Ag2HgSiS2Se2 (C2); DFT (PBEsol) (remark: doubtful: the gap is so narrow that the bands may be inverted); hole mass (harmonic mean over directions): 0.920 m_e
Ge5Se7Sn2 (R-3m, rhombohedral), (0001) plane strained biaxially by +3%; r2SCAN meta-GGA; energy relative to the unstrained cell: 12.37 meV/atom; mean in-plane stress, positive in tension: 2.795 GPa
Se8TaW3 (Pmm2, orthorhombic); rev-vdW-DF2; volume: 20.9 Å³/atom
Br2La2Si (R-3m, rhombohedral); rVV10 (remark: without LO-TO splitting); highest zone-center phonon frequency: 273 cm-1